Computed values

When a Ga atom (bonded to 4 O; 3.25 Å from the defect) at an O vacancy holding one H (charge +1; as H on metal; the missing O was bonded to 1 Ga and 3 Zn; nearest metals Ga at 1.8 Å, Zn at 2.0 Å, Zn at 2.3 Å, Zn at 2.8 Å and Ga at 3.4 Å) in In-Ga-Zn oxide (amorphous, 1:3:6 metal atomic ratio) is calculated with r2SCAN (remark: such values missed their lab check; a learned potential made the glass), the ⁷¹Ga quadrupolar coupling constant C_Q is 18.1 MHz and the EFG asymmetry parameter η is 0.64.
When SiHCl3* → SiHCl2* + Cl* on Co/Si-terminated CoSi(100) with 3.4 preadsorbed CO per nm² (1.17 nm² cell) is calculated with r²SCAN+rVV10//rev-vdW-DF2 (remark: not checked against measurements; an adsorbed state may be short-lived; the slab's lower magnetic state isn't used), the reaction energy relative to isolated adsorbed species, without coadsorbate interactions is -0.55 eV.
When an O atom (bonded to 1 In and 2 Ga; 3.18 Å from the defect) at interstitial H (charge -1; as H on metal; nearest metals In at 1.8 Å, Ga at 1.9 Å, Ga at 2.6 Å, In at 2.7 Å and Ga at 3.2 Å) in amorphous oxide of In and Ga in the atomic ratio 1:2 is calculated with LAK on r²SCAN geometries (remark: such values missed their lab check; a learned potential made the glass; usually not the lowest form at this charge), the nuclear quadrupole coupling constant C_Q of ¹⁷O is 4.42 MHz.
We ran harmonic transition-state theory on r²SCAN+rVV10//rev-vdW-DF2 on the reaction AlH3(N(CH3)3)* → AlH3* + N(CH3)3* on Al-terminated θ-CuAl2(001) precovered with 2.2 hfac per nm² (1.83 nm² cell, hfac: hexafluoroacetylacetonate) (remark: the same calculation in rev-vdW-DF2 missed its lab check on clean surfaces' barriers; the layer has a lower arrangement that the search missed; the surface itself rearranges; counts from the reactant's rearranged layer; the search may have missed a lower arrangement of the layer; no saddle, and the path may rise further; may be too fast, as any rise to the separated fragments isn't counted) and found that its log10 of the reactive sticking coefficient at 300 °C, neglecting site blocking by the layer is 0.0.